Calculated properties

Q: What does an optimally tuned hybrid (PBE-based) give for O<sub>7</sub>Y<sub>2</sub>Zr<sub>2</sub> pyrochlore?
A: The short-range HFX fraction α<sub>SR</sub> (tuned) is 26.0 % and the spread Ω of the Wannier function used in the optimal tuning is 1.16 Å².

Q: What does an optimally tuned hybrid (PBE-based) give for CuAlSi2As4 [I-4]?
A: The short-range HFX fraction α<sub>SR</sub> (tuned) is 26.3 % and the spread Ω of the Wannier function used in the optimal tuning is 3.09 Å².